At the DFT-PBEsol level, Ir5 Pt3 Si4 [P3m1, no. 156] (lattice parameters set to Pt₃Ni₅Si₄ values) shows a mean distance to the closest neighbouring atom of 2.358 angstrom and a mean first-shell distance at the Ir site of 2.578 angstrom.

At the DFT-PBEsol level, Ni1 Pd1 [R3̄m, no. 166] (lattice parameters set to NiCu values) shows a mean distance to the closest neighbouring atom of 2.473 angstrom and an average of the 12 shortest interatomic distances from the Pd site of 2.479 angstrom.

According to DFT-PBE, a two-dimensional crystal of Mo1 S4 Ta1 has a mean distance to the closest neighbouring atom of 2.436 angstrom, a thickness excluding van der Waals radii of 3.123 angstrom, a lattice constant a of 3.275 angstrom, a unit-cell edge length b of 5.682 angstrom and an average of the 6 shortest interatomic distances from the Ta site of 2.461 angstrom.

According to DFT-PBEsol, RuCoPtSi6 [P3m1] (+1.5% shear strain between [1-100] and [0001]) has a mean distance to the closest neighbouring atom of 2.344 angstrom, a d_min(Co–first shell) of 2.235 angstrom and a longest Co bond length in the first coordination shell of 2.373 angstrom.

At the DFT-PBEsol level, Bi2 Ca1 Mg2 [P3̄m1, no. 164] (+1% (0001) biaxial strain, out-of-plane dimension fixed) shows a mean distance to the closest neighbouring atom of 3.010 angstrom, a d_min(Mg–first shell) of 2.938 angstrom and a longest Mg bond length in the first coordination shell of 2.979 angstrom.

At the DFT-PBEsol level, Ag4 O5 Te1 [P1̄, no. 2] (+2% (010) biaxial strain, out-of-plane dimension fixed) shows a mean distance to the closest neighbouring atom of 2.063 angstrom, a d_min(Ag–first shell) of 2.085 angstrom and a longest Ag bond length in the first coordination shell of 2.558 angstrom.

According to DFT-PBE, Hf1 Mg1 O8 Ta2 [C2, no. 5] (+1% [001] uniaxial strain, lateral dimensions fixed) has a mean distance to the closest neighbouring atom of 1.955 angstrom, a d_min(Mg–first shell) of 2.107 angstrom and a longest Mg bond length in the first coordination shell of 2.285 angstrom.

According to DFT-PBE, beta′-TaRu (+2% (001) biaxial strain, out-of-plane dimension fixed) has a mean distance to the closest neighbouring atom of 2.791 angstrom, a d_min(Ta–first shell) of 2.791 angstrom and a longest Ta bond length in the first coordination shell of 3.418 angstrom.

At the DFT-PBE level, As1 Nb8 P7 [C2, no. 5] (+1.5% [100] uniaxial strain, lateral dimensions fixed) shows a mean distance to the closest neighbouring atom of 2.543 angstrom, a d_min(As–first shell) of 2.604 angstrom and a longest As bond length in the first coordination shell of 2.606 angstrom.

At the PBE+D3(BJ) level, Mo2 Se3 Te1 [P3m1, no. 156] (+2.4% (0001) biaxial strain, out-of-plane dimension fixed) shows a mean distance to the closest neighbouring atom of 2.580 angstrom, a d_min(Te–first shell) of 2.714 angstrom and a longest Te bond length in the first coordination shell of 2.715 angstrom.

At the DFT-PBE level, In5AlN6 [R3] (-3.6% biaxial strain in the (0001) plane, other dimensions held) shows a mean distance to the closest neighbouring atom of 2.015 angstrom, a d_min(N–first shell) of 1.886 angstrom and a longest N bond length in the first coordination shell of 2.132 angstrom.

At the DFT-PBEsol level, Bi1 Fe1 Te2 Zr2 [P4̄m2, no. 115] (+3% (001) biaxial strain, out-of-plane dimension fixed) shows a mean distance to the closest neighbouring atom of 2.969 angstrom, a d_min(Te–first shell) of 3.025 angstrom and a longest Te bond length in the first coordination shell of 3.158 angstrom.